Computed values

r²SCAN+rVV10 gives Ga₂Y₂CsTe₂ (P-3m1, no. 164) a net magnetization of 0.00 μ_B/atom. r²SCAN predicts that ZnTi2N3 (R3m) has a net magnetization of 0.00 μ_B/atom. r²SCAN+U, of the electrons alone, at long wavelengths predicts that Ca₃WO₆ (tricalcium tungstate) (R3, no. 146) has a refractive index of 1.960 and a birefringence of 0.024. HSE predicts that B-niobium pentoxide (C2/c, no. 15) has a calculated E_gap of 4.02 eV. Experiment gives Nb2O5 (phase not stated) a band gap of 3.4 eV (approximate). r²SCAN predicts that BaRb₂SiO₄ (P2₁3, no. 198) has a V/N of 18.0 Å^3/atom. HSE gives MnMg₃O₅ (C2/m, no. 12) a maximum atomic magnetic moment μ_max of 2.64 Bohr magnetons, a spontaneous magnetization of 0.00 T and an energy of the lowest non-ferromagnetic order relative to the ferromagnetic state of -1 meV per magnetic atom. r²SCAN+rVV10 gives Eu₄Te₃ (R-3m, no. 166) a rigidity modulus of 19 GPa and a Young modulus of 48 GPa. r²SCAN, with faces that a learned potential relaxed and DFT didn't predicts that CuB₂O₄ (copper metaborate) (P2₁/c, no. 14) has a formation energy of a 5 nm nanoparticle from MLIP-relaxed slabs (no DFT relaxation) of -1.947 eV per atom. r²SCAN predicts that Zn₅Li₂As₄ (P-42m, no. 111) has a rigidity modulus of 39 GPa and a Young modulus of 96 GPa. r²SCAN+rVV10 gives the (210) surface of LiSbSe2 (Fd-3m) a surface energy per unit area of 0.38 J m⁻². HSE gives NbCu2Au15In2 (C2/m) an enthalpy of formation of -0.08 eV per atom. r²SCAN, against HSE06's band edges gives a Cu interstitial in wurtzite silicon carbide a donor transition level below the conduction band minimum of 0.20 eV and a deepest defect level measured from the nearest band edge of 0.20 eV.